Simulation summary

orthorhombic Co3Pd in Pmm2 was studied in SevenNet-0 (machine-learned potential), where its E_form equals 0.07 eV atom⁻¹.

Within PBEsol, hexagonal CaCuP in P63/mmc (remark: doubtful) is found to have an average DOS within approximately ±0.2 eV of the Fermi level of 0.083 states/eV per atom.

A freestanding sheet of rhombohedral MnBi2P2I2 in R-3m (1 layer) was studied in LDA (remark: doubtful), where its average DOS within approximately ±0.2 eV of the Fermi level equals 0.181 states/eV per atom and its spin polarization near the Fermi level equals -16.19 %.

Within PBEsol, the (100) face of orthorhombic HfO2 in Pca21 (7.8 Å film) is found to have a surface energy σ of 1.48 J m⁻².

Within HSE06@PBE, the (100) face of tetragonal CdZn2S3 in I-4m2 (3.9 Å film) is found to have a calculated energy band gap of 3.39 eV.

Within r²SCAN, the (010) face of orthorhombic Au2O3 in Fdd2 (6.4 Å film) is found to have an average distance from each atom to its closest neighbor of 1.970 Å, a film thickness (nucleus to nucleus) of 5.212 Å and a smallest interatomic separation of 1.945 Å.

Within r²SCAN, zinc replacing beryllium in beta-BeO (1 in 16) is found to have a length of lattice vector a of 4.673 Å, a cell length c of 2.724 Å, an average distance from the dopant site to its 4 nearest neighbors of 1.897 Å and an atomic volume change ΔΩ/Ω0 of 4.148 %.

Within PBE, tellurium replacing arsenic in rhombohedral Ga2NAs in R3m (25% Te) is found to have an average DOS within approximately ±0.4 eV of the Fermi level of 0.155 states/eV per atom.

Within PBEsol, a neutral interstitial fluorine atom in trigonal SnSi3Ge4 in P3m1 (32-atom cell) is found to have a largest displacement magnitude among host-lattice atoms of 0.048 Å.

Within PBEsol, rhombohedral Sc2CO in R-3m is found to have an average DOS within approximately ±0.2 eV of the Fermi level of 0.092 states/eV per atom.

Within PBEsol, a neutral selenium antisite on the tellurium site in trigonal Cd2SeTe in P3m1 (36-atom cell) is found to have a mean outward NN displacement Δr around the defect of -0.133 Å and a largest displacement magnitude among host-lattice atoms of 0.149 Å.

tetragonal Fe2PtPd in I4/mmm was studied in PBEsol, where its magnetic moment equals 1.62 μ_B/atom.